Computed values

When CsH2PO3Te in No. 8 is calculated with LDA (remark: doubtful), the hole eff. mass (directional harmonic avg.) is 1.723 mₑ.
When MgSnSi2O7 in No. 5 is calculated with LAK (remark: doubtful), the hole eff. mass (directional harmonic avg.) is 2.551 mₑ.
When BiAlO3 in No. 194 (in the unit cell of LuAlO3) is calculated with PBE, the hole eff. mass (directional harmonic avg.) is 1.221 mₑ.
When Mg4SSe2Te in No. 156 is calculated with PBEsol, the hole eff. mass (directional harmonic avg.) is 0.489 mₑ.
We ran PBEsol on Cu4In3AlO8 in No. 12 (remark: doubtful) and found that its hole eff. mass (directional harmonic avg.) is 3.269 mₑ.
When cesium magnesium iodide in No. 194 is calculated with PBEsol, the hole eff. mass (directional harmonic avg.) is 0.783 mₑ.
We ran LDA on WMoTe4 in No. 187 (biaxially strained by +1.5% in the (0001) plane) and found that its hole eff. mass (directional harmonic avg.) is 1.250 mₑ.
When KLaZr2O6 in No. 121 (biaxially strained by -1.2% in the (001) plane) is calculated with r²SCAN, the hole eff. mass (directional harmonic avg.) is 1.339 mₑ, the strain energy per atom is 3.998 meV atom⁻¹ and the average in-plane stress (tensile positive) is -3.655 GPa.
We ran PBEsol on ZnMnO3 in R-3 and found that its hole eff. mass (directional harmonic avg.) is 2.097 mₑ and its largest local magnetic moment (spin contribution) is 2.635 Bohr magnetons.
We ran PBE+D3(BJ) on SrHgPBr in Pmm2 and found that its hole eff. mass (directional harmonic avg.) is 0.965 mₑ, its shear modulus (VRH average) is 12.97 GPa, its isotropic Young's modulus in the Voigt–Reuss–Hill (VRH) scheme is 33.06 GPa, its Poisson's ratio (Voigt–Reuss–Hill average) is 0.274 and its speed of sound (longitudinal, polycrystalline) is 2.713 km s⁻¹.
We ran LAK on BaCl2 in P-62m (-1% uniaxial strain along [11-20]) and found that its hole eff. mass (directional harmonic avg.) is 1.201 mₑ.
When tetragonal rutile stannic oxide (ε_[001] = +3%, uniaxial) is calculated with PBE, the hole eff. mass (directional harmonic avg.) is 1.455 mₑ, the strain energy per atom is 9.363 meV atom⁻¹ and the longitudinal stress in uniaxial tension (+) or compression (−) is 7.938 GPa.
When cubic perovskite CsCdF3 in Pm-3m is calculated with PBE (remark: doubtful), the hole eff. mass (directional harmonic avg.) is 1.041 mₑ.
When W2Mo2S7Se in No. 6 (ε_[010] = -2%, uniaxial) is calculated with GFN1-xTB (tight binding), the hole eff. mass (directional harmonic avg.) is 0.947 mₑ, the strain energy per atom is 3.914 meV atom⁻¹ and the longitudinal stress in uniaxial tension (+) or compression (−) is -3.640 GPa.
When In3GaSe3S in No. 156 (ε_[11-20] = +1.6%, uniaxial) is calculated with PBE+D3(BJ), the hole eff. mass (directional harmonic avg.) is 0.119 mₑ, the strain energy per atom is 1.293 meV atom⁻¹ and the longitudinal stress in uniaxial tension (+) or compression (−) is 0.955 GPa.
When NaSbSeTe in No. 156 is calculated with AM05, the hole eff. mass (directional harmonic avg.) is 0.125 mₑ.